We ran r2SCAN-L on SnSi3Ge6 [Cm, monoclinic] (remark: doubtful: it includes the strain energy of another functional's geometry) and found that its formation energy per atom is 0.05 eV atom⁻¹.